First-principles data

| Compound | System | Functional | Cell volume per atom [Å³ per atom] |
|---|---|---|---|
| zinc blende beryllium telluride | +0.8% biaxial strain in the (111) plane | r2SCAN | 22.9 |